Crystal & Space group & Case & Method & Result \\
\hline
Cu2MgSnTe4 & I-42m & - & AMSET without the carriers' screening of phonons (r2SCAN's bands fitted to HSE06's, with spin-orbit coupling) & share of polar phonons in the pure crystal's scattering of holes at 600 K 88 %; ratio of the best axis's peak power factor with holes at 600 K by AMSET to the worst axis's at that doping 1.0; peak power factor with holes at 600 K by AMSET along the best axis 31.7 μW/(cm K²); conductivity with 10¹⁹ holes per cm³ at 600 K by AMSET 114 S/cm; mobility with 10¹⁹ holes per cm³ at 600 K by AMSET 71 cm²/(V s) \\
Mg$_{2}$Cd$_{3}$TeS$_{4}$ & I-4m2 & - & AMSET without the carriers' screening of phonons (r2SCAN's bands fitted to HSE06's, with spin-orbit coupling) & share of polar phonons in the pure crystal's scattering of holes at 600 K 83 %; ratio of the best axis's peak power factor with holes at 600 K by AMSET to the worst axis's at that doping 1000; peak power factor with holes at 600 K by AMSET along the best axis 18.9 μW/(cm K²); conductivity with 10¹⁹ holes per cm³ at 600 K by AMSET 10 S/cm; mobility with 10¹⁹ holes per cm³ at 600 K by AMSET 6 cm²/(V s) \\
GaAl$_{4}$Sb$_{5}$ & Imm2 & - & AMSET without the carriers' screening of phonons (r2SCAN's bands fitted to HSE06's, with spin-orbit coupling) & share of polar phonons in the pure crystal's scattering of holes at 600 K 85 %; ratio of the best axis's peak power factor with holes at 600 K by AMSET to the worst axis's at that doping 1.1; peak power factor with holes at 600 K by AMSET along the best axis 36.5 μW/(cm K²); conductivity with 10¹⁹ holes per cm³ at 600 K by AMSET 202 S/cm; mobility with 10¹⁹ holes per cm³ at 600 K by AMSET 126 cm²/(V s) \\
MgHgSe2 & Pmn21 & - & AMSET without the carriers' screening of phonons (r2SCAN's bands fitted to HSE06's, with spin-orbit coupling) & share of polar phonons in the pure crystal's scattering of holes at 600 K 95 %; ratio of the best axis's peak power factor with holes at 600 K by AMSET to the worst axis's at that doping 11.6; peak power factor with holes at 600 K by AMSET along the best axis 9.8 μW/(cm K²); conductivity with 10¹⁹ holes per cm³ at 600 K by AMSET 12 S/cm; mobility with 10¹⁹ holes per cm³ at 600 K by AMSET 8 cm²/(V s) \\
BiGaO3 & Pcca & - & AMSET without the carriers' screening of phonons (r2SCAN's bands fitted to HSE06's, with spin-orbit coupling) & share of polar phonons in the pure crystal's scattering of holes at 600 K 99 %; ratio of the best axis's peak power factor with holes at 600 K by AMSET to the worst axis's at that doping 3.5; peak power factor with holes at 600 K by AMSET along the best axis 5.3 μW/(cm K²); conductivity with 10¹⁹ holes per cm³ at 600 K by AMSET 2 S/cm; mobility with 10¹⁹ holes per cm³ at 600 K by AMSET 1 cm²/(V s) \\
CsLaZnTe3 & Cmcm & - & AMSET without the carriers' screening of phonons (r2SCAN's bands fitted to HSE06's, with spin-orbit coupling) & share of polar phonons in the pure crystal's scattering of holes at 600 K 98 %; ratio of the best axis's peak power factor with holes at 600 K by AMSET to the worst axis's at that doping 6.4; peak power factor with holes at 600 K by AMSET along the best axis 6.4 μW/(cm K²); conductivity with 10¹⁹ holes per cm³ at 600 K by AMSET 8 S/cm; mobility with 10¹⁹ holes per cm³ at 600 K by AMSET 5 cm²/(V s) \\
Rb$_{2}$Te$_{3}$ & Pnma & - & AMSET without the carriers' screening of phonons (r2SCAN's bands fitted to HSE06's, with spin-orbit coupling) & share of polar phonons in the pure crystal's scattering of holes at 600 K 95 %; ratio of the best axis's peak power factor with holes at 600 K by AMSET to the worst axis's at that doping 9.1; peak power factor with holes at 600 K by AMSET along the best axis 4.3 μW/(cm K²); conductivity with 10¹⁹ holes per cm³ at 600 K by AMSET 3 S/cm; mobility with 10¹⁹ holes per cm³ at 600 K by AMSET 2 cm²/(V s) \\
Ge$_{2}$SeS & P2$_{1}$/m & - & AMSET without the carriers' screening of phonons (r2SCAN's bands fitted to HSE06's, with spin-orbit coupling) & share of polar phonons in the pure crystal's scattering of holes at 600 K 88 %; ratio of the best axis's peak power factor with holes at 600 K by AMSET to the worst axis's at that doping 2.8; peak power factor with holes at 600 K by AMSET along the best axis 31.2 μW/(cm K²); conductivity with 10¹⁹ holes per cm³ at 600 K by AMSET 22 S/cm; mobility with 10¹⁹ holes per cm³ at 600 K by AMSET 14 cm²/(V s) \\
ZnAlSbTe & R3m & - & AMSET without the carriers' screening of phonons (r2SCAN's bands fitted to HSE06's, with spin-orbit coupling) & share of polar phonons in the pure crystal's scattering of holes at 600 K 88 %; ratio of the best axis's peak power factor with holes at 600 K by AMSET to the worst axis's at that doping 1.3; peak power factor with holes at 600 K by AMSET along the best axis 19.9 μW/(cm K²); conductivity with 10¹⁹ holes per cm³ at 600 K by AMSET 78 S/cm; mobility with 10¹⁹ holes per cm³ at 600 K by AMSET 48 cm²/(V s) \\
Mg$_{2}$HgTe$_{3}$ & Cc & - & AMSET without the carriers' screening of phonons (r2SCAN's bands fitted to HSE06's, with spin-orbit coupling) & share of polar phonons in the pure crystal's scattering of holes at 600 K 96 %; ratio of the best axis's peak power factor with holes at 600 K by AMSET to the worst axis's at that doping 1.2; peak power factor with holes at 600 K by AMSET along the best axis 8.7 μW/(cm K²); conductivity with 10¹⁹ holes per cm³ at 600 K by AMSET 15 S/cm; mobility with 10¹⁹ holes per cm³ at 600 K by AMSET 9 cm²/(V s) \\
GaAlN2 & P3m1 & - & AMSET without the carriers' screening of phonons (r2SCAN's bands fitted to HSE06's, with spin-orbit coupling) & share of polar phonons in the pure crystal's scattering of holes at 600 K 86 %; ratio of the best axis's peak power factor with holes at 600 K by AMSET to the worst axis's at that doping 1.6; peak power factor with holes at 600 K by AMSET along the best axis 12.4 μW/(cm K²); conductivity with 10¹⁹ holes per cm³ at 600 K by AMSET 10 S/cm; mobility with 10¹⁹ holes per cm³ at 600 K by AMSET 7 cm²/(V s) \\
ternary skutterudite Rh2Ge3S3 & R-3 & - & AMSET without the carriers' screening of phonons (r2SCAN's bands fitted to HSE06's, with spin-orbit coupling) & share of polar phonons in the pure crystal's scattering of holes at 600 K 98 %; ratio of the best axis's peak power factor with holes at 600 K by AMSET to the worst axis's at that doping 1.2; peak power factor with holes at 600 K by AMSET along the best axis 12.2 μW/(cm K²); conductivity with 10¹⁹ holes per cm³ at 600 K by AMSET 153 S/cm; mobility with 10¹⁹ holes per cm³ at 600 K by AMSET 95 cm²/(V s) \\
AgGaTeSe & I2$_{1}$2$_{1}$2$_{1}$ & - & AMSET without the carriers' screening of phonons (r2SCAN's bands fitted to HSE06's, with spin-orbit coupling) & share of polar phonons in the pure crystal's scattering of holes at 600 K 92 %; ratio of the best axis's peak power factor with holes at 600 K by AMSET to the worst axis's at that doping 1.3; peak power factor with holes at 600 K by AMSET along the best axis 13.3 μW/(cm K²); conductivity with 10¹⁹ holes per cm³ at 600 K by AMSET 36 S/cm; mobility with 10¹⁹ holes per cm³ at 600 K by AMSET 23 cm²/(V s) \\
RbKTe & P4/nmm & - & AMSET without the carriers' screening of phonons (r2SCAN's bands fitted to HSE06's, with spin-orbit coupling) & share of polar phonons in the pure crystal's scattering of holes at 600 K 98 %; ratio of the best axis's peak power factor with holes at 600 K by AMSET to the worst axis's at that doping 39.9; peak power factor with holes at 600 K by AMSET along the best axis 1.4 μW/(cm K²); conductivity with 10¹⁹ holes per cm³ at 600 K by AMSET 1 S/cm; mobility with 10¹⁹ holes per cm³ at 600 K by AMSET 1 cm²/(V s) \\
CuAlSeS & I2$_{1}$2$_{1}$2$_{1}$ & - & AMSET without the carriers' screening of phonons (r2SCAN's bands fitted to HSE06's, with spin-orbit coupling) & share of polar phonons in the pure crystal's scattering of holes at 600 K 98 %; ratio of the best axis's peak power factor with holes at 600 K by AMSET to the worst axis's at that doping 1.4; peak power factor with holes at 600 K by AMSET along the best axis 22.2 μW/(cm K²); conductivity with 10¹⁹ holes per cm³ at 600 K by AMSET 11 S/cm; mobility with 10¹⁹ holes per cm³ at 600 K by AMSET 7 cm²/(V s) \\
CdBeTe$_{2}$ & I-42d & - & AMSET without the carriers' screening of phonons (r2SCAN's bands fitted to HSE06's, with spin-orbit coupling) & share of polar phonons in the pure crystal's scattering of holes at 600 K 95 %; ratio of the best axis's peak power factor with holes at 600 K by AMSET to the worst axis's at that doping 1.1; peak power factor with holes at 600 K by AMSET along the best axis 13.1 μW/(cm K²); conductivity with 10¹⁹ holes per cm³ at 600 K by AMSET 39 S/cm; mobility with 10¹⁹ holes per cm³ at 600 K by AMSET 24 cm²/(V s) \\
RbNaTe & P4/nmm & - & AMSET without the carriers' screening of phonons (r2SCAN's bands fitted to HSE06's, with spin-orbit coupling) & share of polar phonons in the pure crystal's scattering of holes at 600 K 98 %; ratio of the best axis's peak power factor with holes at 600 K by AMSET to the worst axis's at that doping 18.9; peak power factor with holes at 600 K by AMSET along the best axis 1.8 μW/(cm K²); conductivity with 10¹⁹ holes per cm³ at 600 K by AMSET 3 S/cm; mobility with 10¹⁹ holes per cm³ at 600 K by AMSET 2 cm²/(V s) \\
Mg2PN3 & Cmc21 & - & AMSET without the carriers' screening of phonons (r2SCAN's bands fitted to HSE06's, with spin-orbit coupling) & share of polar phonons in the pure crystal's scattering of holes at 600 K 75 %; ratio of the best axis's peak power factor with holes at 600 K by AMSET to the worst axis's at that doping 2.0; peak power factor with holes at 600 K by AMSET along the best axis 7.6 μW/(cm K²); conductivity with 10¹⁹ holes per cm³ at 600 K by AMSET 8 S/cm; mobility with 10¹⁹ holes per cm³ at 600 K by AMSET 5 cm²/(V s) \\
Cu2ZnSiS4 & Pmn21 & - & AMSET without the carriers' screening of phonons (r2SCAN's bands fitted to HSE06's, with spin-orbit coupling) & share of polar phonons in the pure crystal's scattering of holes at 600 K 97 %; ratio of the best axis's peak power factor with holes at 600 K by AMSET to the worst axis's at that doping 3.0; peak power factor with holes at 600 K by AMSET along the best axis 13.6 μW/(cm K²); conductivity with 10¹⁹ holes per cm³ at 600 K by AMSET 13 S/cm; mobility with 10¹⁹ holes per cm³ at 600 K by AMSET 8 cm²/(V s) \\
Na2GeSe3 & P21/c & - & AMSET without the carriers' screening of phonons (r2SCAN's bands fitted to HSE06's, with spin-orbit coupling) & share of polar phonons in the pure crystal's scattering of holes at 600 K 99 %; ratio of the best axis's peak power factor with holes at 600 K by AMSET to the worst axis's at that doping 4.9; peak power factor with holes at 600 K by AMSET along the best axis 2.3 μW/(cm K²); conductivity with 10¹⁹ holes per cm³ at 600 K by AMSET 5 S/cm; mobility with 10¹⁹ holes per cm³ at 600 K by AMSET 3 cm²/(V s) \\
Al$_{2}$SiSe & I-42d & - & AMSET without the carriers' screening of phonons (r2SCAN's bands fitted to HSE06's, with spin-orbit coupling) & share of polar phonons in the pure crystal's scattering of holes at 600 K 89 %; ratio of the best axis's peak power factor with holes at 600 K by AMSET to the worst axis's at that doping 1.2; peak power factor with holes at 600 K by AMSET along the best axis 44.6 μW/(cm K²); conductivity with 10¹⁹ holes per cm³ at 600 K by AMSET 33 S/cm; mobility with 10¹⁹ holes per cm³ at 600 K by AMSET 20 cm²/(V s) \\
Rh2Sn3S3 & R-3 & - & AMSET without the carriers' screening of phonons (r2SCAN's bands fitted to HSE06's, with spin-orbit coupling) & share of polar phonons in the pure crystal's scattering of holes at 600 K 98 %; ratio of the best axis's peak power factor with holes at 600 K by AMSET to the worst axis's at that doping 1.2; peak power factor with holes at 600 K by AMSET along the best axis 10.9 μW/(cm K²); conductivity with 10¹⁹ holes per cm³ at 600 K by AMSET 171 S/cm; mobility with 10¹⁹ holes per cm³ at 600 K by AMSET 106 cm²/(V s) \\
Y$_{3}$ScO$_{6}$ & R3 & temperature: 600, bands: hse06, carriers: holes, doping: 19 & AMSET without the carriers' screening of phonons (r2SCAN's bands fitted to HSE06's, with spin-orbit coupling) & share of polar phonons in the pure crystal's scattering of holes at 600 K 71 %; rate at which polar phonons scatter holes in the pure crystal at 600 K 226.8 per ps; conductivity with 10¹⁹ holes per cm³ at 600 K by AMSET 1 S/cm; Seebeck coefficient with 10¹⁹ holes per cm³ at 600 K by AMSET 646 μV/K \\
Mg$_{3}$Hg$_{2}$Se$_{5}$ & I-4m2 & - & AMSET without the carriers' screening of phonons (r2SCAN's bands fitted to HSE06's, with spin-orbit coupling) & share of polar phonons in the pure crystal's scattering of holes at 600 K 95 %; ratio of the best axis's peak power factor with holes at 600 K by AMSET to the worst axis's at that doping 17.5; peak power factor with holes at 600 K by AMSET along the best axis 9.3 μW/(cm K²); conductivity with 10¹⁹ holes per cm³ at 600 K by AMSET 6 S/cm; mobility with 10¹⁹ holes per cm³ at 600 K by AMSET 4 cm²/(V s) \\
GaAlAsP & R3m & - & AMSET without the carriers' screening of phonons (r2SCAN's bands fitted to HSE06's, with spin-orbit coupling) & share of polar phonons in the pure crystal's scattering of holes at 600 K 88 %; ratio of the best axis's peak power factor with holes at 600 K by AMSET to the worst axis's at that doping 1.2; peak power factor with holes at 600 K by AMSET along the best axis 32.1 μW/(cm K²); conductivity with 10¹⁹ holes per cm³ at 600 K by AMSET 68 S/cm; mobility with 10¹⁹ holes per cm³ at 600 K by AMSET 43 cm²/(V s) \\
AgCdInS$_{3}$ & Cm & - & AMSET without the carriers' screening of phonons (r2SCAN's bands fitted to HSE06's, with spin-orbit coupling) & share of polar phonons in the pure crystal's scattering of holes at 600 K 84 %; ratio of the best axis's peak power factor with holes at 600 K by AMSET to the worst axis's at that doping 100.4; peak power factor with holes at 600 K by AMSET along the best axis 17.8 μW/(cm K²); conductivity with 10¹⁹ holes per cm³ at 600 K by AMSET 11 S/cm; mobility with 10¹⁹ holes per cm³ at 600 K by AMSET 7 cm²/(V s) \\
In$_{2}$Te$_{2}$S & Cc & - & AMSET without the carriers' screening of phonons (r2SCAN's bands fitted to HSE06's, with spin-orbit coupling) & share of polar phonons in the pure crystal's scattering of holes at 600 K 92 %; ratio of the best axis's peak power factor with holes at 600 K by AMSET to the worst axis's at that doping 1.3; peak power factor with holes at 600 K by AMSET along the best axis 7.3 μW/(cm K²); conductivity with 10¹⁹ holes per cm³ at 600 K by AMSET 13 S/cm; mobility with 10¹⁹ holes per cm³ at 600 K by AMSET 8 cm²/(V s) \\
Th$_{2}$Se$_{5}$ & Pbcn & temperature: 600, carriers: holes, doping: 19 & r²SCAN & share of polar phonons in the pure crystal's scattering of holes at 600 K 66 %; rate at which polar phonons scatter holes in the pure crystal at 600 K 114.6 per ps; conductivity with 10¹⁹ holes per cm³ at 600 K by AMSET 73 S/cm; holes' deformation potential 5.5 eV; electronic permittivity, as AMSET was given it 19.4 \\
SrAgTeF & P4/nmm & - & AMSET without the carriers' screening of phonons (r2SCAN's bands fitted to HSE06's, with spin-orbit coupling) & share of polar phonons in the pure crystal's scattering of holes at 600 K 98 %; ratio of the best axis's peak power factor with holes at 600 K by AMSET to the worst axis's at that doping 76.1; peak power factor with holes at 600 K by AMSET along the best axis 5.2 μW/(cm K²); conductivity with 10¹⁹ holes per cm³ at 600 K by AMSET 10 S/cm; mobility with 10¹⁹ holes per cm³ at 600 K by AMSET 6 cm²/(V s) \\
CuAlGeSe$_{4}$ & I-4 & - & AMSET without the carriers' screening of phonons (r2SCAN's bands fitted to HSE06's, with spin-orbit coupling) & share of polar phonons in the pure crystal's scattering of holes at 600 K 94 %; ratio of the best axis's peak power factor with holes at 600 K by AMSET to the worst axis's at that doping 1.1; peak power factor with holes at 600 K by AMSET along the best axis 24.3 μW/(cm K²); conductivity with 10¹⁹ holes per cm³ at 600 K by AMSET 22 S/cm; mobility with 10¹⁹ holes per cm³ at 600 K by AMSET 14 cm²/(V s) \\